orthorhombic Nb2ZrHfN4 (Pmm2) by MACE-MPA-0 (machine-learned potential) => volume 11 Å³/atom
trigonal SrAs2O6 (P-31m), at 8 GPa by DFT (LDA) => calculated band gap E_g 4.1 eV
orthorhombic Zr2SrCaO6 (Cmmm) by DFT-r2SCAN => formation enthalpy -3.6 eV per atom
NbMoN2 (R-3m) by DFT-PBEsol => crystallographic density D_x 8.835 g/cm3, nearest-neighbor distance averaged over all atoms 2.167 Å, cell length a 3.091 Å, c 14.78 Å, mean Nb-site bond distance (CN = 6) 2.172 Å
trigonal Zn2HgCdSe4 (P3m1), +3% biaxial strain in the (0001) plane, other dimensions held by PBE0 => calculated minimum vertical band gap 1.437 eV
tetragonal CuBS2 (I-42d), +2.4% biaxial strain in the (001) plane by DFT-PBEsol => volume 14 Å³/atom
tetragonal SnZrPb2O6 (P4mm) by PET-OMAD-S (machine-learned potential) => volume 14 Å³/atom
SI (Aea2), on the lattice of SBr by r2SCAN+rVV10 => calculated band gap E_g 1.0 eV
rutile SnO2 (P42/mnm), +3.6% biaxial strain in the (001) plane by HSE06@PBE => calculated band gap E_g 2.4 eV; vs experimental value: unstrained SnO2 (P42/mnm): band gap 3.5 eV (approximate)
orthorhombic ZnCd2MgO4 (Amm2) by PBE0@PBE => calculated band gap E_g 2.6 eV
orthorhombic MoW2O9 (Cmmm) by DFT-PBE => volume 15 Å³/atom
beta-AlLi (Fd-3m) by DFT-r2SCAN => lowest zone-centre optic mode frequency (negative when imaginary) 274.3 cm⁻¹
GaAlO3 (Cm), -3% biaxial strain in the (010) plane by DFT-PBE => E_strained − E_unstrained 23.13 meV per atom, average in-plane normal stress (+ tensile, − compressive) -11.98 GPa
fluorite-type CoSi2 (Fm-3m), +2% uniaxial strain along [111] by PET-OMat-S (machine-learned potential) => E_strained − E_unstrained 2.937 meV per atom, σ_uniaxial (tensile > 0) 3.340 GPa
trigonal Ga2AlIn3P6 (P31m), +1% biaxial strain in the (0001) plane by optB86b-vdW => calculated band gap E_g 0.9 eV
orthorhombic AlGaMgO4 (Imma) by PBE0@PBE => calculated minimum vertical band gap 6.437 eV
rhombohedral Sr2NBr (R-3m) by DFT-PBE => formation enthalpy -1.3 eV per atom
monoclinic SnGeSi4O12 (C2), +2% biaxial strain in the (001) plane by HSE06@PBE => calculated band gap E_g 5.5 eV
orthorhombic Al3Pt5 (Pbam), +2.4% biaxial strain in the (001) plane, other dimensions held by PET-OMat-S (machine-learned potential) => E_strained − E_unstrained 20.01 meV per atom, average in-plane normal stress (+ tensile, − compressive) 8.459 GPa
Ag4CuNiSn2 (Pm), -3.6% biaxial strain in the (010) plane by DFT-PBEsol => volume 16 Å³/atom
trigonal ZnCdO2 (P3m1), +1.5% biaxial strain in the (0001) plane by DFT-PBEsol => volume 14 Å³/atom
tetragonal MnSr2O3F (P4/nmm) by PBE+U => total magnetic moment per atom 0.6 μ_B/atom
orthorhombic Hg3CdS3Te (Pmm2) by PET-OMat-S (machine-learned potential) => formation enthalpy -0.1 eV per atom
orthorhombic KCNTe (Pbcm) by DFT-r2SCAN => formation enthalpy -0.3 eV per atom
orthorhombic TiHfGe2Si2 (F222), +2.4% biaxial strain in the (001) plane, other dimensions held by DFT-PBE => density of states within about 0.2 eV of the Fermi energy 0.373 states/eV per atom, E_strained − E_unstrained 14.20 meV per atom, average in-plane normal stress (+ tensile, − compressive) 5.679 GPa
monoclinic Ge5Si3 (Cm) by HSE06@PBE => calculated band gap E_g 0.8 eV
tetragonal PbSi4C5 (I-4m2) by TASK => calculated minimum vertical band gap 1.478 eV
rhombohedral Ga2Cs2Br3F3 (R3m) by DFT (LDA) (remark: doubtful) => m_e* 0.59 mₑ
trigonal Sn3BrI5 (P3m1) by rVV10 => lowest zone-centre optic mode frequency (negative when imaginary) 15.69 cm⁻¹
rhombohedral SnZnN2 (R-3m) by PBE0@PBE => calculated minimum vertical band gap 2.245 eV
As2O3, nanosheet by SevenNet-0+D3(BJ) (machine-learned potential) (remark: without LO-TO splitting) => top zone-centre optical mode 750 cm⁻¹
Ba2LaCu3O7 (Pmmm), -1.5% biaxial strain in the (001) plane by DFT-r2SCAN => volume 14 Å³/atom